Computed values

compound & system & theory & remark & log10(k/s⁻¹) at 400 °C & log10(k/s⁻¹) at 600 °C & log10(k/s⁻¹) at 800 °C & log10(k/s⁻¹) at 1000 °C \\
\hline
otherwise H-saturated Si(001)(2×1) & reaction GeH3* + H* → GeH2* + H2(g) (elimination from an adsorbed fragment; the group's H leaves with the other site's H) at neighbouring atoms of two dimers in one row (Si-GeH3 and Si-H), 2.36 nm² simulation cell & transition-state theory on rev-vdW-DF2//r²SCAN+rVV10 & not checked against measurements & -6.0 & -1.6 & 1.2 & 3.1 \\